DFT results

[optB88-vdW//r2SCAN+rVV10] bare Ru(0001) surface, reaction HfCp(NMe2)3 → C11H22HfN3* + H* (by C-H scission; HfCp(NMe2)3 = (cyclopentadienyl)tris(dimethylamido)hafnium) at a full inhibitor layer of diethyl sulfide (bound by Et2S → C2H5S* + C2H5*; 2.5 per nm²), supercell area of 1.57 nm² (remark: not checked against measurements; the inhibitors move aside, over an unknown barrier): reaction energy (from the separated reactants to the adsorbed products) = -0.07 eV
[HSE06 + transition-state theory with a kT/h prefactor] a regular Zn-O bond near the interface of amorphous Al2O3 on amorphous InGaZn4O7, 0.2 Å into the amorphous Al2O3 from interface 1, total charge 0, reaction: Zn-O + H2 → Zn-H + H-O (remark: one path at one site in one model; not checked against measurements): log10 of the zero-point-corrected forward rate per second (at 125 °C) = -7.8, log10 of the zero-point-corrected forward rate per second (at 400 °C) = 0.9, log10 of the zero-point-corrected reverse rate per second (at 125 °C) = 8.8, log10 of the zero-point-corrected reverse rate per second (at 400 °C) = 10.7
[PBE0-D3(BJ) on r2SCAN+rVV10 geometries] amorphous SiO2, reaction Si-O + NH3 → Si-NH2 + H-O of one molecule with one Si-O bond, mean over 3 typical bonds (remark: barely checked against measurements; a learned potential made the glass; probably about 0.2 eV too low, to judge by coupled cluster on molecules): transition-state energy (relative to the free gas and the empty glass) = 1.76 eV
[RPBE//r2SCAN+rVV10] clean TiN (100) facet, inhibitor layer of diethyl disulfide (bound by Et2S2 → 2 C2H5S*), supercell area of 1.78 nm² (remark: r2SCAN+rVV10 missed its lab check on layers' densities and losses; its electronic state is in doubt): saturation coverage (until sites run out or further molecules gain over 1.3 eV less than the first) = 2.8 molecules per nm²
[DD-RSH-CAM] MgO (Fm-3m), interstitial Ar (remark: the carriers may be the host's own; a lower state may be missing; the host's gap may be too wide; the guest may have taken a host atom's site; this method missed its lab check): transition level above valence band (+2/0) = 4.58 eV, transition level below conduction band (+2/0) = 3.94 eV
[RPBE on rescaled r2SCAN geometries] hexagonal WC (#187), free-standing 1.06 nm diameter [0001] nanowire, 24 atoms/cell, cell formula W12C12 (remark: not checked against measurements): excess energy over the bulk crystal (0 K) = 0.780 eV/atom, excess energy per nominal surface area (0 K) = 3.13 J/m²
[rev-vdW-DF2] SF4 adsorbed on Ir(111), with a quarter layer of O in fcc hollows (2×2), coverage 0.98 per nm², intact (remark: at best metastable, as a reacted form is lower in r2SCAN+rVV10): shortest bond from adsorbate S to surface Ir = 2.29 Å
[r2SCAN+rVV10] Pt6/Ag(111), lowest-energy flat-lying configuration: shortest Pt-Pt distance within the cluster = 2.57 Å, shortest distance to a surface Ag atom = 2.72 Å, net Bader charge on the cluster = -1.22 e, net Hirshfeld spin moment on the cluster = 1.8 μB, adhesion energy against the free cluster frozen in this shape (positive if bound) = 11.26 eV